At the HSE06 ΔSCF on r2SCAN geometries level, a metal with a share of the trapped electrons at an O vacancy (charge 0) in amorphous InGaZnO4 (cooled at 270 K/ps) (remark: not checked against measurements; a learned potential made the glass; some sites aren't minima in HSE06; some sites include a lasting rearrangement of the glass) shows a site-averaged In 3d CLS in 5-fold oxygen coordination (7 sites, site BE minus mean In BE in the defect-free film) of -0.24 eV, an avg. ΔBE(Zn 2p) (11 Zn sites, vs. mean Zn BE of the defect-free film) of 0.13 eV, a minimum Zn 2p core-level binding-energy shift over 11 Zn sites (relative to the Zn mean in the defect-free film) of -0.47 eV, a maximum ΔE$_B$(Zn 2p) over 11 Zn-occupied sites, referenced to the mean for Zn in the defect-free film of 0.94 eV and a dispersion (1 s.d.) of zinc 2p core-level shifts among the 11 such sites occupied by zinc of 0.45 eV.